Computed values

LAK on r2SCAN geometries predicts that an O atom (bonded to 3 Ga; 3.01 Å from the defect) at an O vacancy (charge +2; the missing O was bonded to 1 In and 2 Ga; nearest metals Ga at 2.3 Å, In at 2.3 Å, Ga at 2.8 Å, Ga at 3.2 Å and Ga at 3.2 Å) in amorphous In-Ga-Zn oxide (In:Ga:Zn = 1:3:2) (remark: such values missed their lab check; a learned potential made the glass) has a ¹⁷O QCC (C_Q) of 5.23 MHz.

r2SCAN meta-GGA predicts that an O atom (bonded to 1 In and 2 Ga; 3.65 Å from the defect) at interstitial H (charge +1; as a hydroxyl; nearest metals In at 2.6 Å, Zn at 2.6 Å, In at 2.6 Å, Ga at 2.7 Å and Zn at 2.9 Å) in a-InGaZnO₄ obtained at a quenching rate of 3 K ps⁻¹ (remark: such values missed their lab check; a learned potential made the glass; includes a lasting rearrangement of the glass) has a ¹⁷O QCC (C_Q) of 4.90 MHz and a quadrupolar asymmetry parameter ηQ of 0.31.

LAK on r2SCAN geometries gives an O atom (bonded to 4 In; 2.40 Å from the defect) at an O vacancy holding one H (charge +1; as H on metal; the missing O was bonded to 3 In; nearest metals In at 2.0 Å, In at 2.5 Å, Zn at 2.8 Å, In at 2.9 Å and In at 3.3 Å) in amorphous In-Ga-Zn-O (In:Ga:Zn = 4:2:3) (remark: such values missed their lab check; a learned potential made the glass) a ¹⁷O QCC (C_Q) of 2.63 MHz.

HSE06 on r2SCAN geometries predicts that an O atom (bonded to 2 In and 1 Zn; 2.65 Å from the defect) at interstitial H (charge -1; as H on metal; nearest metals Zn at 1.7 Å, Zn at 1.7 Å, In at 2.5 Å, Ga at 3.0 Å and Zn at 3.2 Å) in amorphous In-Ga-Zn-O (In:Ga:Zn = 2:1:1) (remark: such values missed their lab check; a learned potential made the glass; usually not the lowest form at this charge) has a ¹⁷O QCC (C_Q) of 3.22 MHz.

r2SCAN meta-GGA gives an O atom (bonded to 2 Ga and 2 Zn; 3.19 Å from the defect) at interstitial H (charge +1; as a hydroxyl; nearest metals Zn at 2.4 Å, Ga at 2.6 Å, Ga at 2.6 Å, Zn at 2.8 Å and Zn at 2.8 Å) in amorphous Ga-Zn oxide (Ga:Zn = 5:1) (remark: such values missed their lab check; a learned potential made the glass) a ¹⁷O QCC (C_Q) of 3.50 MHz and a quadrupolar asymmetry parameter ηQ of 0.62.

HSE06 on r2SCAN geometries gives an O atom (bonded to 4 Zn; 2.74 Å from the defect) at interstitial H (charge -1; as a hydroxyl; nearest metals Zn at 2.3 Å, Zn at 2.3 Å, Zn at 2.6 Å, Zn at 2.7 Å and Zn at 2.9 Å) in amorphous In-Zn-O with In:Zn = 1:5 (remark: such values missed their lab check; a learned potential made the glass; it may ionize in a larger cell; metals trap two of the electrons, and in HSE06 such forms are almost never as stable as charge +1) a ¹⁷O QCC (C_Q) of -2.45 MHz.

LAK on r2SCAN geometries predicts that an O atom (bonded to 3 In and 1 Zn; 2.72 Å from the defect) at interstitial H (charge -1; as a hydroxyl; nearest metals Zn at 2.4 Å, Zn at 2.5 Å, In at 2.6 Å, In at 2.6 Å and In at 3.1 Å) in amorphous In-Ga-Zn-O (In:Ga:Zn = 5:1:6) (remark: such values missed their lab check; a learned potential made the glass; it may ionize in a larger cell; metals trap two of the electrons, and in HSE06 such forms are almost never as stable as charge +1; includes a lasting rearrangement of the glass) has a ¹⁷O QCC (C_Q) of 2.34 MHz.

LAK on r2SCAN geometries predicts that an O atom (bonded to 2 In and 1 Ga; 3.98 Å from the defect) at interstitial H (charge -1; as H on metal; nearest metals Ga at 1.6 Å, Ga at 2.5 Å, Ga at 2.5 Å, In at 2.9 Å and Ga at 3.2 Å) in amorphous In-Ga-O with In:Ga = 1:1 (remark: such values missed their lab check; a learned potential made the glass; usually not the lowest form at this charge) has a ¹⁷O QCC (C_Q) of 5.46 MHz.

LAK on r2SCAN geometries gives an O atom (bonded to 2 Ga and 1 Zn; 3.92 Å from the defect) at interstitial H (charge -1; as a hydroxyl; nearest metals Zn at 2.3 Å, Ga at 2.3 Å, Ga at 2.5 Å, Ga at 3.2 Å and Zn at 3.3 Å) in amorphous Ga-Zn-O with Ga:Zn = 1:1 (remark: such values missed their lab check; a learned potential made the glass; it may ionize in a larger cell; metals trap two of the electrons, and in HSE06 such forms are almost never as stable as charge +1; includes a lasting rearrangement of the glass; the sign means little, as η is near 1) a ¹⁷O QCC (C_Q) of -4.62 MHz.

r2SCAN meta-GGA predicts that an O atom (bonded to 4 Zn; 2.49 Å from the defect) at an O vacancy (charge +2; the missing O was bonded to 1 In and 3 Zn; nearest metals Zn at 1.7 Å, In at 2.0 Å, Zn at 2.6 Å, Zn at 3.1 Å and Zn at 3.2 Å) in amorphous In-Zn-O with In:Zn = 1:3 (remark: such values missed their lab check; a learned potential made the glass) has a ¹⁷O QCC (C_Q) of 3.13 MHz and a quadrupolar asymmetry parameter ηQ of 0.66.

HSE06 on r2SCAN geometries gives an O atom (bonded to 2 In and 1 Zn; 2.56 Å from the defect) at an O vacancy (charge +2; the missing O was bonded to 3 In; nearest metals In at 2.1 Å, In at 2.2 Å, In at 2.6 Å, In at 2.7 Å and Zn at 3.6 Å) in amorphous In-Ga-Zn oxide (In:Ga:Zn = 3:1:2) (remark: such values missed their lab check; a learned potential made the glass) a ¹⁷O QCC (C_Q) of 5.33 MHz.

r2SCAN meta-GGA predicts that an O atom (bonded to 2 In, 1 Ga and 1 Zn; 3.65 Å from the defect) at interstitial H (charge -1; as a hydroxyl; nearest metals Ga at 2.5 Å, Zn at 2.8 Å, In at 2.9 Å, Ga at 3.0 Å and Zn at 3.3 Å) in amorphous In-Ga-Zn-O (In:Ga:Zn = 1:1:2) (remark: such values missed their lab check; a learned potential made the glass; metals trap two of the electrons, and in HSE06 such forms are almost never as stable as charge +1; includes a lasting rearrangement of the glass) has a ¹⁷O QCC (C_Q) of 1.55 MHz and a quadrupolar asymmetry parameter ηQ of 0.88.

r2SCAN with semicore states predicts that an O atom (bonded to 1 In, 1 Ga and 1 Zn at 1.83 to 2.14 Å) in amorphous In-Ga-Zn-O (In:Ga:Zn = 2:1:2) (quenched structure 2, no defects) (remark: such values missed their lab check; a learned potential made the glass) has a ¹⁷O QCC (C_Q) of -3.37 MHz.

HSE06 on r2SCAN geometries predicts that an O atom (bonded to 2 Ga and 1 Zn at 1.85 to 2.02 Å) in amorphous In-Ga-Zn-O (In:Ga:Zn = 2:2:1) (quenched structure 4, no defects) (remark: such values missed their lab check; a learned potential made the glass) has a ¹⁷O QCC (C_Q) of 4.20 MHz.

LAK on r2SCAN geometries predicts that an O atom (bonded to 4 In; 3.04 Å from the defect) at an O vacancy holding one H (charge -1; as H on metal; the missing O was bonded to 4 In; nearest metals Ga at 1.6 Å, In at 2.2 Å, In at 2.3 Å, In at 2.6 Å and In at 3.7 Å) in amorphous In-Ga oxide (In:Ga = 3:1) (remark: such values missed their lab check; a learned potential made the glass; it may ionize in a larger cell; metals trap two of the electrons, and in HSE06 such forms are almost never as stable as charge +1) has a ¹⁷O QCC (C_Q) of 1.58 MHz.

LAK on r2SCAN geometries predicts that an O atom (bonded to 1 In, 1 Ga and 2 Zn at 1.90 to 2.16 Å) in amorphous In-Ga-Zn-O (In:Ga:Zn = 1:2:1) (quenched structure 1, no defects) (remark: such values missed their lab check; a learned potential made the glass) has a ¹⁷O QCC (C_Q) of -1.60 MHz.